Q: What does HISS give for orthorhombic CsAu2As in Pnma?
A: The theoretical HISS band gap is 2.37 eV and the theoretical HISS minimum direct gap minus fundamental gap is 0.02 eV.

Q: What does HISS give for cubic LaBe2H7 in Pa-3?
A: The theoretical HISS band gap is 4.92 eV and the theoretical HISS minimum direct gap minus fundamental gap is 0.21 eV.